Calculated properties

Compound  System  Functional  Remark  Initial-state O 1s core-level binding energy shift relative to the O average in the defect-free film [eV]  Initial-state oxygen 1s core-electron binding energy minus that of the same atom without the defect [eV]
InGaZnO4 in the amorphous state  O atom (bonded to 2 Ga and 2 Zn; 3.49 Å from the defect) at an O vacancy (charge +2; the missing O was bonded to 1 Ga and 2 Zn; nearest metals Zn at 2.6 Å, Zn at 2.8 Å, Zn at 2.9 Å, Ga at 2.9 Å and Ga at 3.5 Å)  r2SCAN meta-GGA  not checked against measurements; a learned potential made the glass; without the cell's charged background, about 0.2 eV higher per unit of positive charge; with the core hole its sign may differ  0.93  0.32